Calculated properties

Crystal, Symmetry, Case, Method, Remark, Result
calcium telluride (CaTe), -, "(110) film, around 9 angstroms thick, outermost calcium swapped out for cadmium", r²SCAN, -, E_vac − E_VBM 5.6 eV
PbFCl-type SrFCl, -, "Se-for-Cl substitution, substituted fraction x = 1/8", r²SCAN, -, total magnetization of the cell 0.998 μB; maximum site-projected spin moment 0.505 μB
Ge7Si, Amm2, "B substituting for Si, 1 in 4", PBEsol, -, "a-axis lattice constant 3.961 angstrom; b-axis length 7.929 angstrom; cell length c 11.18 angstrom; doped-site bond distance d_avg, averaged over the 4 nearest neighbours 2.139 angstrom; relative variation of the volume per atom -2.711 %"
2H-tungsten ditelluride, P6_3/mmc, "Bi-for-Te substitution, substituted fraction x = 1/16", SevenNet-0 (machine-learned potential), doubtful: it includes the strain energy of another functional's geometry, ΔE_sub 0.9 eV
Mg2Y4GeSb3, Amm2, -, PET-MAD-S 1.6 (machine-learned potential), -, bulk modulus 54 GPa
rock-salt ScP, Fm-3m, "(001) surface, 10.6 Å film", r²SCAN, -, mean density of states in a window of roughly ±0.2 eV centred on EF 0.079 states/eV per atom
HfZr3, P-6m2, -, LDA (VWN), -, mean density of states in a window of roughly ±0.2 eV centred on EF 1.005 states/eV per atom; ⟨vF⟩ 3.033 10⁵ m/s
Ba5SrGaBiO2, Pmm2, -, SevenNet-l3i5 (machine-learned potential), -, Debye temperature (elastic) 158.4 K
ordered Sn0.2Si0.8C, R3m, "In-for-Sn substitution, substituted fraction x = 1/4", PET-OMat-S+D3(BJ) (machine-learned potential), -, ΔE_sub 0.9 eV
LiDyS2, R-3m, -, PBE, -, magnetic moment 1.2 μB/atom
Pt3NiSi4(010) surface, P2_1/m, 8.8 Å thick, LDA, -, mean density of states in a window of roughly ±0.2 eV centred on EF 0.368 states/eV per atom
Li3Ag, Fm-3m, "neutral Ag vacancy, 32-atom simulation cell, Ag-rich chemical potentials", PBE+D3(BJ), doubtful: it includes the strain energy of another functional's geometry, ΔEf 1.2 eV
Li3In(110) surface, Fm-3m, 9.4 Å thick, PBE, -, computed bandgap 0.0 eV
B8 aluminum arsenide(11-20) surface, -, 7.5 Å thick, PBE, doubtful, mean density of states in a window of roughly ±0.4 eV centred on EF 0.237 states/eV per atom
C40 niobium disilicide(0001) surface, P6_222, 6.6 Å thick, PBEsol, -, average distance from each atom to its closest neighbor 2.580 angstrom; separation of the film's two opposite outermost atomic planes 4.456 angstrom; min. internuclear distance 2.553 angstrom
nickel (Ni), -, "(10-10) film, around 9 angstroms thick, outermost nickel swapped out for platinum", revPBE, -, magnetic moment 0.6 μB/atom